r²SCAN+U run on Sr6Mn3FeO14 in Amm2, no. 38 (remark: metallic, and in good metals electrons carry most of the heat) finished: bulk over shear modulus = 1.65, longitudinal sound speed = 6.92 km/s, transverse sound speed = 4.01 km/s, mean sound speed = 4.45 km/s, Debye temperature = 575 K, minimum lattice thermal conductivity = 1.6 W/(m K)